crystal	space group	system	functional	remark	result
Hf3SSeTe4	P3m1, #156	+1.6% equibiaxial strain in (0001), other strain components zero	rev-vdW-DF2	-	density of states N(E) averaged over approximately E_F ± 0.2 eV 0.214 states/eV per atom; strain energy 3.850 meV/atom; ⟨σ_∥⟩ (tension positive) 1.427 GPa
HfPt3Zn2	P4/mmm	on the lattice of VPt3Zn2	r2SCAN-L	-	density of states N(E) averaged over approximately E_F ± 0.2 eV 0.386 states/eV per atom
AuIn	P21/m	-	LDA	-	density of states N(E) averaged over approximately E_F ± 0.2 eV 0.320 states/eV per atom
NpPd2Si2	I4/mmm, #139	+2.4% (110) biaxial strain	r2SCAN-L	not the ground state	density of states N(E) averaged over approximately E_F ± 0.2 eV 0.794 states/eV per atom; DOS spin polarization near E_F 28.41 %; highest spin moment of any atom 3.659 μB
Pt2Co2GeSi3	Pm	-	optB88-vdW	-	density of states N(E) averaged over approximately E_F ± 0.2 eV 0.243 states/eV per atom
SmRh3B	Pm-3m	-	r2SCAN	-	density of states N(E) averaged over approximately E_F ± 0.2 eV 1.925 states/eV per atom; DOS spin polarization near E_F 77.17 %; highest spin moment of any atom 5.154 μB
Mn2Ru5Co	P3m1, #156	-	r2SCAN	-	density of states N(E) averaged over approximately E_F ± 0.2 eV 0.887 states/eV per atom; DOS spin polarization near E_F -14.94 %; highest spin moment of any atom 3.661 μB
PtAu2AgIn2	R3m, #160	at 6 GPa	r2SCAN	-	density of states N(E) averaged over approximately E_F ± 0.2 eV 0.349 states/eV per atom
InSnSb	F-43m	-	r2SCAN	-	density of states N(E) averaged over approximately E_F ± 0.2 eV 0.659 states/eV per atom; average band velocity magnitude at E_F 9.507 10⁵ m/s
Y4Co3Zn	Pmm2	+1% biaxial strain in the (010) plane, other dimensions held	r2SCAN	doubtful: it relaxed to a cell whose proportions differ from the given one's by over 8%	density of states N(E) averaged over approximately E_F ± 0.2 eV 0.697 states/eV per atom; DOS spin polarization near E_F -25.38 %; highest spin moment of any atom 1.617 μB; strain energy 1.818 meV/atom; ⟨σ_∥⟩ (tension positive) 1.264 GPa
Ag4Au5Zn	P2/m, #10	-	WC	-	density of states N(E) averaged over approximately E_F ± 0.2 eV 0.281 states/eV per atom
Y2TaNbPb2	P-4m2	-	r2SCAN	-	density of states N(E) averaged over approximately E_F ± 0.2 eV 0.897 states/eV per atom
Sc4IrCu3	P4/mmm, #123	-	HSE06	-	density of states N(E) averaged over approximately E_F ± 0.2 eV 0.546 states/eV per atom; G_Hill 52.61 GPa; polycrystalline Young's modulus (Hill) 135.2 GPa; elastic constant C11 187.0 GPa; elastic constant C12 54.04 GPa; elastic constant C13 79.68 GPa
Y3Mn2In3	P-62m, #189	-	r2SCAN	-	density of states N(E) averaged over approximately E_F ± 0.2 eV 0.848 states/eV per atom; DOS spin polarization near E_F -23.56 %; highest spin moment of any atom 3.733 μB
Ag3Cu3Sn2	R3m	-	SCAN	-	density of states N(E) averaged over approximately E_F ± 0.2 eV 0.216 states/eV per atom
Y2Hg2In	P4/mbm, #127	-	PBEsol	-	density of states N(E) averaged over approximately E_F ± 0.2 eV 0.639 states/eV per atom
CuPo	F-43m	-	PBEsol	-	density of states N(E) averaged over approximately E_F ± 0.2 eV 0.707 states/eV per atom; average band velocity magnitude at E_F 6.575 10⁵ m/s; G_Hill 3.60 GPa; polycrystalline Young's modulus (Hill) 10.59 GPa; elastic constant C11 58.84 GPa; elastic constant C12 56.03 GPa
CaCrRh2	P4/mmm, #123	at 3 GPa	PBEsol	-	density of states N(E) averaged over approximately E_F ± 0.2 eV 0.781 states/eV per atom; average band velocity magnitude at E_F 3.236 10⁵ m/s; DOS spin polarization near E_F 35.36 %; highest spin moment of any atom 1.870 μB; E_MAE (easy axis > 0) 0.067 meV/atom; K_u 0.695 MJ/m³
YGe3	Cmcm	-1% biaxial strain in the (100) plane	LDA	-	density of states N(E) averaged over approximately E_F ± 0.2 eV 0.334 states/eV per atom
UPAs	P4/nmm	-	AM05	-	density of states N(E) averaged over approximately E_F ± 0.2 eV 1.556 states/eV per atom; DOS spin polarization near E_F 68.10 %; highest spin moment of any atom 1.228 μB
Mo5Ni4	I4/mmm	-	rMS-RPBEl	-	density of states N(E) averaged over approximately E_F ± 0.2 eV 0.890 states/eV per atom
HfRh5	Cmmm, #65	-	MS-PBEl	-	density of states N(E) averaged over approximately E_F ± 0.2 eV 1.041 states/eV per atom
VTaGe	I4/mmm, #139	-	MS2	-	density of states N(E) averaged over approximately E_F ± 0.2 eV 0.763 states/eV per atom
Ca3ZnO	Pm-3m, #221	+2% equibiaxial strain in (110), other strain components zero	PBEsol	-	density of states N(E) averaged over approximately E_F ± 0.2 eV 0.652 states/eV per atom; strain energy 6.326 meV/atom; ⟨σ_∥⟩ (tension positive) 2.270 GPa